With r2SCAN ΔSCF, we obtain for a Zn atom (with a share of the trapped electrons; neighbours O at 1.94, 2.06 and 2.15 Å; nearest metal Ga at 2.44 Å; 1.74 Å from the defect) at an O vacancy (charge 0; the missing O was bonded to 1 In, 1 Ga and 2 Zn; nearest metals Zn at 1.7 Å, Ga at 1.8 Å, Zn at 2.3 Å, In at 2.4 Å and Zn at 2.9 Å) in amorphous InGaZnO₄ generated with a cooling rate of 3 K/ps (remark: not checked against measurements; a learned potential made the glass) a Zn 2p core-level binding energy shift relative to the Zn average in the defect-free film of 0.20 eV.